Simulation summary

Q: What does r²SCAN+rVV10 give for a short-circuited Al(001)/PbTiO3(001)/Al(001) capacitor with a tetragonal P4mm film (16 cation planes thick, ending in TiO2 below and PbO above, fcc Al strained to fit the film, abrupt single-domain model) (remark: not checked against measurements; carriers spilled into the film in r2SCAN+rVV10, so barriers and fields reflect a pinned band edge, not the interface; an electrode reconstructed)?
A: The first-order offset voltage applied to the top electrode to make Pup and P_down equally stable is 0.38 V.